Relaxed structures from a DFT study of O on Sb's site at the Sb core of the 30° Shockley partial in GaSb (F-43m)

They can include metastable forms and reference structures, such as a clean host or a free molecule. Learned potentials proposed many of the starting structures, and made any amorphous part.

The defect in the dipole's cell (Ga288OSb287, charge +1), relaxed in r2SCAN:
576
Lattice="23.1983 -21.2788 1.0439 21.9976 21.2788 -0.9209 0 0 17.3492" pbc="T T T"
Sb 13.527 10.185 -0.39
Ga 16.047 11.056 -0.253
Ga 31.076 11.106 -0.329
Sb 18.588 6.626 -0.202
Sb 26.129 6.634 -0.172
Ga 21.101 7.505 -0.171
Ga 28.623 7.523 -0.231
Sb 21.081 10.163 -0.185
Sb 28.595 10.181 -0.239
Ga 23.589 11.049 -0.184
Sb 16.073 13.72 -0.224
Ga 18.594 14.596 -0.154
Ga 26.1 14.601 -0.185
Ga 18.643 3.969 -0.132
Ga 26.197 3.977 -0.11
Sb 23.599 13.707 -0.146
Sb 18.664 17.257 -0.061
Sb 26.131 17.252 -0.1
Ga 23.813 0.431 0.048
Ga 21.187 18.153 -0.042
Sb 13.818 -0.504 0.105
Ga 14.015 -3.138 0.304
Ga 29.066 -3.098 0.264
Sb 31.695 -7.512 0.437
Ga 11.558 -6.647 0.441
Sb 11.535 -3.993 0.415
Sb 34.227 -3.881 0.433
Ga 34.212 -6.57 0.536
Sb 9.075 -7.533 0.624
Ga 6.611 -3.097 0.765
Ga 36.773 -3.038 0.927
Sb 6.791 -0.447 0.913
Ga 4.317 0.462 0.977
Sb 44.613 -0.459 1.173
Ga 42.133 0.445 1.248
Sb 4.621 3.1 1.304
Sb 36.938 -0.392 1.413
Ga 7.21 3.889 1.387
Sb 7.218 6.58 1.48
Ga 37.318 4.066 1.619
Sb 37.354 6.707 1.655
Ga 9.731 7.486 1.698
Sb 34.833 3.222 1.825
Ga 32.36 7.585 1.791
Sb 32.337 10.227 1.811
Ga 12.259 11.089 1.754
Sb 12.369 3.062 1.855
Sb 14.814 6.641 1.869
Sb 29.886 6.647 1.928
Sb 17.312 10.178 1.931
Ga 27.338 11.049 1.94
Ga 14.863 3.982 1.967
Ga 29.946 3.988 2.001
Sb 22.364 6.623 2.008
Ga 17.328 7.518 1.957
Ga 24.867 7.505 1.997
Sb 24.839 10.162 1.983
Ga 19.826 11.055 1.981
Sb 19.844 13.716 2.019
Sb 27.331 13.701 1.971
Ga 22.355 14.601 2.031
Sb 10.206 -0.521 2.062
Sb 32.52 -0.436 2.129
Sb 19.921 3.088 2.06
Sb 27.46 3.092 2.061
Ga 22.427 3.965 2.072
Sb 22.411 17.26 2.125
Ga 24.919 18.159 2.092
Sb 25.121 -0.456 2.206
Sb 17.524 -0.449 2.236
Ga 20.031 0.434 2.213
Ga 27.616 0.435 2.165
Ga 22.782 -17.273 2.346
Ga 12.626 0.438 2.266
Sb 20.274 -18.167 2.383
Sb 22.846 -14.616 2.436
Ga 25.361 -13.739 2.444
Ga 22.832 -6.645 2.439
Sb 22.765 -3.987 2.364
Ga 17.733 -3.097 2.381
Ga 25.271 -3.111 2.371
Ga 17.852 -13.704 2.494
Sb 17.854 -11.053 2.516
Sb 25.379 -11.077 2.478
Ga 20.355 -10.177 2.473
Ga 27.898 -10.206 2.526
Sb 20.328 -7.522 2.451
Sb 27.884 -7.541 2.496
Ga 15.303 -6.651 2.523
Sb 15.256 -4.003 2.471
Sb 30.353 -3.983 2.476
Ga 32.863 -3.055 2.53
Ga 12.829 -10.148 2.628
Sb 12.796 -7.49 2.629
Ga 30.397 -6.646 2.578
Ga 10.286 -3.121 2.587
Sb 32.947 -11.109 2.692
Sb 35.478 -7.507 2.739
Ga 34.811 0.709 2.665
Ga 7.826 -6.693 2.82
Sb 7.833 -4.054 2.875
Ga 38.009 -6.657 2.978
Sb 38.066 -3.993 3.07
Ga 40.614 -3.126 3.158
Sb 3.112 -0.453 3.176
Ga 8.02 0.45 3.163
Ga 0.624 0.448 3.265
Sb 40.893 -0.47 3.4
Ga 38.423 0.401 3.512
Sb 8.416 3.061 3.619
Sb 38.541 3.095 3.734
Ga 36.105 7.592 3.834
Ga 10.989 3.875 3.947
Sb 10.995 6.568 3.906
Ga 33.628 4.179 3.983
Sb 33.588 6.788 3.972
Ga 13.511 7.498 4.01
Sb 13.517 10.179 3.953
Ga 31.09 11.064 4.011
Sb 18.595 6.63 4.141
Ga 28.629 7.521 4.104
Sb 28.594 10.174 4.098
Ga 16.038 11.059 4.087
Sb 16.06 13.728 4.12
Sb 16.149 3.091 4.167
Sb 31.208 3.097 4.154
Ga 18.659 3.972 4.218
Ga 26.195 3.968 4.225
Sb 26.134 6.626 4.163
Ga 21.104 7.506 4.171
Sb 21.082 10.166 4.153
Ga 23.588 11.048 4.156
Sb 23.598 13.707 4.192
Ga 18.583 14.598 4.19
Ga 26.1 14.593 4.158
Sb 26.144 17.251 4.241
Ga 31.275 0.412 4.307
Sb 23.701 3.084 4.251
Sb 18.642 17.259 4.291
Ga 21.162 18.154 4.304
Sb 21.354 -0.451 4.371
Sb 28.802 -0.455 4.388
Ga 16.268 0.441 4.411
Ga 23.85 0.429 4.36
Sb 24.023 -18.166 4.509
Ga 26.552 -17.275 4.517
Sb 19.007 -3.987 4.546
Ga 21.5 -3.105 4.521
Sb 13.768 -0.469 4.517
Ga 19.027 -17.271 4.566
Sb 19.089 -14.612 4.646
Sb 26.615 -14.617 4.618
Ga 21.592 -13.728 4.61
Sb 21.605 -11.068 4.641
Ga 24.115 -10.192 4.641
Sb 24.093 -7.532 4.619
Ga 26.606 -6.66 4.648
Ga 19.07 -6.642 4.617
Sb 26.544 -4 4.564
Ga 13.987 -3.116 4.629
Ga 29.051 -3.103 4.608
Ga 29.149 -13.762 4.678
Sb 29.171 -11.087 4.705
Ga 16.603 -10.177 4.694
Sb 16.575 -7.529 4.676
Sb 14.103 -11.046 4.765
Ga 31.69 -10.186 4.831
Sb 31.701 -7.506 4.772
Ga 11.534 -6.613 4.819
Sb 11.489 -3.943 4.811
Sb 34.248 -3.881 4.767
Ga 34.222 -6.569 4.869
Sb 9.07 -7.568 4.966
Ga 6.653 -3.154 5.095
Ga 36.818 -3.079 5.243
Ga 34.898 0.706 5.18
Sb 6.836 -0.492 5.31
Ga 4.37 0.454 5.363
Sb 44.535 -0.456 5.539
Ga 42.05 0.448 5.63
Sb 37.185 -0.459 5.697
Sb 4.593 3.111 5.651
Ga 7.129 4.001 5.746
Sb 7.192 6.655 5.836
Ga 37.343 4.079 5.913
Sb 37.359 6.721 5.987
Ga 9.728 7.498 6.035
Sb 34.874 3.207 6.075
Ga 12.257 11.098 6.094
Sb 12.318 3.027 6.201
Sb 14.795 6.618 6.208
Ga 32.352 7.579 6.177
Sb 32.337 10.215 6.174
Ga 14.84 3.951 6.298
Ga 29.934 3.986 6.301
Sb 22.371 6.624 6.345
Sb 29.876 6.643 6.269
Ga 17.314 7.504 6.292
Ga 24.872 7.502 6.331
Sb 17.304 10.167 6.266
Sb 24.837 10.157 6.321
Ga 19.82 11.044 6.318
Ga 27.335 11.035 6.279
Sb 27.323 13.685 6.316
Sb 32.743 -0.377 6.411
Sb 19.941 3.09 6.402
Sb 27.449 3.088 6.402
Ga 22.441 3.968 6.412
Sb 19.84 13.705 6.354
Ga 22.349 14.592 6.368
Ga 24.91 18.153 6.427
Sb 17.627 -0.454 6.543
Ga 20.108 0.437 6.53
Ga 27.559 0.431 6.545
Sb 22.406 17.252 6.455
Sb 25.076 -0.462 6.568
Sb 20.258 -18.164 6.724
Ga 22.769 -17.27 6.686
Sb 22.762 -3.991 6.706
Ga 17.746 -3.107 6.706
Ga 25.266 -3.117 6.714
Ga 12.555 0.418 6.74
Sb 22.84 -14.612 6.774
Ga 17.86 -13.703 6.828
Ga 25.355 -13.728 6.786
Sb 25.379 -11.067 6.815
Ga 20.356 -10.178 6.814
Sb 20.324 -7.522 6.793
Sb 27.894 -7.53 6.832
Ga 15.315 -6.661 6.847
Ga 22.829 -6.649 6.781
Sb 15.265 -4.009 6.778
Sb 30.377 -3.96 6.809
Sb 17.855 -11.054 6.857
Ga 12.844 -10.204 6.948
Ga 27.901 -10.197 6.864
Sb 12.827 -7.564 6.93
Ga 30.411 -6.629 6.913
Ga 32.892 -3.016 6.852
Sb 32.947 -11.101 7.029
Sb 35.474 -7.5 7.083
Ga 10.298 -3.246 7.103
Ga 7.817 -6.723 7.158
Sb 7.814 -4.088 7.246
Ga 38.003 -6.65 7.331
Sb 38.048 -3.984 7.439
Ga 40.59 -3.111 7.512
Sb 3.077 -0.456 7.498
Ga 7.917 0.484 7.54
Ga 0.613 0.454 7.579
Sb 10.274 -0.659 7.72
Sb 40.784 -0.446 7.799
Ga 38.289 0.49 7.947
Sb 8.389 3.089 7.923
Sb 38.514 3.154 8.084
Sb 10.985 6.576 8.245
Ga 36.105 7.585 8.181
Ga 10.976 3.888 8.293
Ga 33.642 4.017 8.299
Sb 33.623 6.676 8.304
Ga 13.506 7.498 8.348
Sb 13.515 10.177 8.289
Ga 28.62 7.506 8.447
Sb 28.588 10.159 8.438
Ga 16.039 11.05 8.425
Ga 31.073 11.068 8.35
Sb 16.159 3.085 8.498
Sb 31.174 3.124 8.482
Ga 18.661 3.979 8.548
Sb 18.598 6.634 8.475
Sb 26.124 6.624 8.505
Ga 21.107 7.508 8.507
Sb 21.081 10.166 8.492
Ga 23.586 11.045 8.494
Sb 16.069 13.717 8.454
Sb 23.589 13.703 8.532
Ga 18.59 14.595 8.525
Ga 26.089 14.587 8.496
Ga 31.398 0.478 8.553
Sb 23.7 3.081 8.595
Ga 26.195 3.969 8.567
Sb 26.118 17.241 8.579
Sb 18.658 17.256 8.617
Ga 21.179 18.153 8.642
Sb 21.322 -0.453 8.744
Sb 28.901 -0.447 8.686
Ga 16.444 0.445 8.72
Ga 23.815 0.425 8.724
Sb 24.01 -18.163 8.848
Sb 14.002 -0.485 8.801
Ga 19.028 -17.268 8.916
Ga 26.53 -17.269 8.864
Sb 18.999 -3.988 8.887
Sb 26.554 -3.997 8.902
Ga 21.494 -3.107 8.861
Ga 29.064 -3.099 8.939
Sb 19.087 -14.608 8.989
Sb 26.607 -14.612 8.958
Ga 21.594 -13.729 8.955
Ga 29.131 -13.735 9.043
Sb 21.61 -11.069 8.981
Ga 16.593 -10.183 9.034
Ga 24.12 -10.192 8.985
Sb 16.563 -7.532 9.018
Sb 24.1 -7.531 8.958
Ga 26.616 -6.662 8.989
Ga 19.059 -6.644 8.961
Ga 14.029 -3.145 8.956
Sb 29.163 -11.07 9.056
Sb 14.087 -11.041 9.129
Sb 31.695 -7.507 9.114
Sb 11.618 -4.205 9.145
Sb 34.228 -3.878 9.109
Ga 31.688 -10.188 9.173
Ga 11.605 -6.814 9.153
Ga 34.212 -6.567 9.213
Sb 9.077 -7.582 9.3
Ga 6.607 -3.138 9.432
Ga 36.775 -3.036 9.602
Sb 6.65 -0.469 9.633
Ga 4.218 0.463 9.731
Sb 44.607 -0.461 9.881
Ga 42.129 0.444 9.94
Sb 4.57 3.106 9.989
Sb 36.942 -0.389 10.085
Ga 7.122 3.971 10.089
Sb 7.186 6.631 10.18
Ga 37.319 4.067 10.296
Sb 37.353 6.709 10.335
Ga 9.72 7.482 10.383
Ga 12.254 11.087 10.433
Sb 12.347 3.034 10.523
Sb 34.834 3.223 10.501
Sb 14.804 6.628 10.54
Ga 32.359 7.58 10.473
Sb 32.337 10.222 10.498
Sb 10.332 -0.66 10.641
Ga 14.848 3.967 10.623
Sb 29.885 6.644 10.608
Ga 17.319 7.51 10.629
Sb 17.307 10.172 10.607
Ga 27.337 11.044 10.614
Sb 27.333 13.694 10.646
Sb 19.927 3.087 10.742
Sb 27.459 3.091 10.739
Ga 29.946 3.986 10.678
Sb 22.366 6.623 10.686
Ga 24.868 7.504 10.674
Sb 24.839 10.16 10.66
Ga 19.822 11.05 10.658
Sb 19.841 13.712 10.697
Ga 22.352 14.597 10.713
Sb 32.519 -0.435 10.803
Ga 27.614 0.434 10.842
Ga 22.431 3.966 10.751
Sb 22.408 17.256 10.803
Ga 24.916 18.156 10.776
Sb 25.119 -0.458 10.885
Ga 12.709 0.417 10.91
Ga 20.068 0.435 10.915
Ga 22.78 -17.273 11.038
Sb 22.765 -3.989 11.042
Ga 25.271 -3.114 11.049
Sb 17.576 -0.453 10.959
Sb 20.272 -18.167 11.066
Sb 22.846 -14.616 11.119
Ga 25.362 -13.741 11.139
Sb 20.328 -7.523 11.128
Ga 22.833 -6.647 11.117
Sb 15.276 -4.013 11.126
Ga 17.751 -3.104 11.055
Ga 17.853 -13.705 11.172
Sb 17.854 -11.054 11.195
Sb 25.379 -11.079 11.162
Ga 20.355 -10.179 11.15
Ga 27.9 -10.215 11.226
Sb 27.884 -7.547 11.182
Ga 15.311 -6.661 11.196
Sb 30.351 -3.983 11.152
Ga 10.332 -3.24 11.239
Ga 32.861 -3.055 11.205
Ga 12.84 -10.184 11.335
Ga 30.396 -6.646 11.256
Ga 34.811 0.709 11.337
Sb 32.943 -11.112 11.37
Sb 12.818 -7.536 11.365
Sb 35.476 -7.509 11.417
Ga 7.827 -6.703 11.481
Sb 7.843 -4.072 11.544
Ga 38.007 -6.66 11.656
Sb 38.064 -3.995 11.747
Ga 8.069 0.363 11.744
Ga 40.611 -3.129 11.838
Sb 3.111 -0.466 11.933
Ga 0.627 0.443 11.984
Sb 40.886 -0.473 12.085
Ga 38.419 0.399 12.192
Sb 8.43 2.999 12.213
Sb 38.541 3.093 12.411
Ga 36.109 7.583 12.523
Ga 10.972 3.839 12.627
Sb 10.991 6.54 12.579
Sb 13.512 10.162 12.628
Ga 33.628 4.178 12.66
Sb 33.589 6.787 12.652
Ga 13.501 7.478 12.685
Ga 31.092 11.088 12.692
Sb 16.126 3.079 12.835
Sb 31.208 3.096 12.831
Sb 18.587 6.622 12.813
Sb 26.139 6.633 12.839
Ga 21.099 7.504 12.847
Ga 28.633 7.532 12.782
Sb 21.083 10.163 12.828
Sb 28.6 10.187 12.775
Ga 16.031 11.049 12.764
Ga 23.59 11.051 12.832
Sb 16.057 13.719 12.796
Ga 26.114 14.605 12.833
Sb 23.706 3.087 12.929
Ga 18.644 3.965 12.891
Ga 26.199 3.974 12.902
Sb 23.61 13.709 12.868
Ga 18.579 14.591 12.868
Sb 26.175 17.256 12.906
Ga 23.86 0.432 13.047
Ga 31.276 0.412 12.982
Sb 18.641 17.253 12.968
Ga 21.161 18.148 12.983
Sb 21.367 -0.45 13.072
Sb 28.803 -0.456 13.064
Ga 16.24 0.437 13.103
Sb 24.028 -18.17 13.202
Ga 19.026 -17.271 13.248
Ga 26.564 -17.292 13.234
Sb 19.008 -3.988 13.229
Sb 26.543 -4 13.243
Ga 21.501 -3.105 13.201
Sb 13.723 -0.488 13.204
Sb 19.089 -14.612 13.325
Sb 26.619 -14.632 13.314
Ga 21.591 -13.728 13.291
Sb 21.605 -11.068 13.319
Ga 24.114 -10.192 13.322
Sb 24.092 -7.532 13.297
Ga 26.605 -6.659 13.329
Ga 19.072 -6.643 13.297
Ga 14.007 -3.121 13.269
Ga 29.051 -3.103 13.284
Ga 29.159 -13.798 13.42
Sb 29.175 -11.113 13.41
Ga 16.604 -10.173 13.374
Sb 16.576 -7.524 13.358
Sb 31.699 -7.511 13.448
Sb 34.245 -3.884 13.442
Sb 14.11 -11.057 13.47
Ga 31.687 -10.192 13.512
Ga 11.526 -6.578 13.523
Ga 34.218 -6.572 13.545
Sb 11.501 -3.887 13.51
Sb 9.068 -7.536 13.648
Ga 6.657 -3.054 13.714
Ga 36.814 -3.082 13.919
Ga 34.894 0.703 13.852
Ga 4.611 0.373 14.036
Sb 7.153 -0.488 14.09
Sb 44.523 -0.463 14.233
Ga 42.042 0.448 14.316
Sb 4.65 3.049 14.335
Sb 37.179 -0.462 14.373
Ga 7.234 3.8 14.464
Sb 7.239 6.518 14.547
Ga 37.343 4.071 14.591
Sb 37.363 6.711 14.668
Ga 9.734 7.479 14.71
Sb 34.874 3.203 14.751
Ga 12.255 11.089 14.766
Sb 12.213 2.862 14.883
Sb 14.758 6.548 14.879
Sb 29.879 6.65 14.945
Ga 32.353 7.591 14.854
Sb 17.29 10.138 14.939
Sb 32.337 10.231 14.852
Ga 14.761 3.849 14.966
Ga 29.937 3.992 14.977
Sb 22.378 6.635 15.019
Ga 17.282 7.463 14.963
Ga 24.882 7.524 15.006
Sb 24.861 10.186 14.995
Ga 19.809 11.028 14.992
Ga 27.363 11.092 14.953
Sb 19.839 13.693 15.028
Sb 27.382 13.758 14.988
Ga 22.35 14.587 15.04
Sb 32.742 -0.38 15.085
Sb 19.936 3.094 15.075
Sb 27.453 3.092 15.078
Ga 22.44 3.976 15.086
Sb 22.419 17.247 15.126
Ga 24.928 18.152 15.088
Sb 17.592 -0.453 15.233
Sb 25.086 -0.458 15.249
Ga 20.084 0.442 15.214
Ga 27.567 0.435 15.223
Sb 20.259 -18.165 15.404
Ga 22.772 -17.273 15.371
Sb 22.762 -3.99 15.385
Ga 17.733 -3.106 15.383
Ga 25.266 -3.113 15.39
Ga 12.193 0.137 15.384
Sb 22.84 -14.615 15.454
Ga 17.858 -13.701 15.504
Ga 25.356 -13.733 15.47
Sb 17.856 -11.05 15.535
Sb 25.38 -11.071 15.494
Ga 20.356 -10.176 15.491
Ga 27.902 -10.2 15.549
Sb 20.325 -7.521 15.472
Sb 27.894 -7.533 15.511
Ga 15.312 -6.641 15.524
Ga 22.829 -6.647 15.458
Sb 15.248 -3.991 15.457
Sb 30.376 -3.962 15.483
Ga 32.891 -3.018 15.526
Ga 12.838 -10.175 15.636
Sb 12.817 -7.525 15.627
Ga 30.41 -6.631 15.588
Sb 32.946 -11.116 15.702
Ga 10.347 -2.756 15.7
O 10.49 -0.791 15.749
Sb 35.471 -7.507 15.756
Ga 7.882 -6.571 15.837
Sb 7.889 -3.893 15.893
Ga 38 -6.654 16.005
Sb 38.045 -3.988 16.113
Sb 3.145 -0.462 16.122
Ga 40.588 -3.115 16.186
Ga 0.666 0.45 16.234
Sb 40.77 -0.451 16.475
Ga 38.279 0.487 16.624
Sb 8.61 2.862 16.667
Sb 38.513 3.148 16.76
Ga 9.134 0.124 16.899
Sb 11.023 6.606 16.914
Ga 36.105 7.587 16.853
Ga 11.033 3.94 16.977
Ga 33.642 4.017 16.972
Sb 33.624 6.676 16.976
Ga 13.531 7.512 17.018
Ga 31.402 0.479 17.228
Sb 16.129 3.08 17.17
Sb 31.175 3.124 17.156
Sb 23.702 3.087 17.267
Sb 21.318 -0.45 17.414
Sb 28.907 -0.446 17.362
Ga 16.296 0.437 17.358
Sb 24.038 -18.167 17.519
Ga 26.571 -17.291 17.526
Ga 21.486 -3.104 17.536
Ga 19.024 -17.268 17.589
Sb 26.623 -14.629 17.627
Ga 21.59 -13.727 17.627
Sb 24.1 -7.529 17.631
Ga 19.057 -6.639 17.636
Sb 18.989 -3.983 17.565
Sb 26.555 -3.992 17.575
Sb 19.085 -14.609 17.663
Ga 29.158 -13.777 17.705
Sb 21.609 -11.068 17.655
Sb 29.173 -11.1 17.724
Ga 16.592 -10.173 17.708
Ga 24.118 -10.189 17.657
Sb 16.559 -7.521 17.694
Ga 26.614 -6.653 17.66
Sb 14.088 -11.038 17.798
Ga 31.689 -10.194 17.843
